r2SCAN+U run on CoMn2SiO4 in Cm, at T = 300 K finished: phonon thermal conductivity (κ_ph) = 3.4 W m⁻¹ K⁻¹, lattice thermal conductivity without isotope scattering = 3.4 W m⁻¹ K⁻¹, phonon thermal conductivity κ_ph in grains of size 100 nm = 2.6 W m⁻¹ K⁻¹, thermal diffusivity of the lattice = 1.3 mm²/s, isochoric heat capacity Cv = 2.60 MJ/(m³ K), heat-capacity-weighted anharmonic phonon linewidth as a percentage of frequency = 3.4